DFT results

At the r²SCAN shifted to the HSE06 gap level, CePN3 (Cmcm) shows a na(589 nm) of 2.78, an index of refraction for b-polarized light (589 nm) of 2.84 and a refractive index nc at 589 nm of 2.93.
At the HSE06 level, C2H6N6O2 (Cc) shows a computed band-gap energy of 4.09 eV.
At the r2SCAN level, the manganese platinum antimonide Mn2Pt9Sb (P4/mmm) shows a cell volume per atom of 15.5 Å³ per atom.
According to r2SCAN, MgAg4 (Immm) has a ⟨q_Bader⟩(Mg) of 1.55 e and a ⟨q_Bader⟩(Ag) of -0.39 e.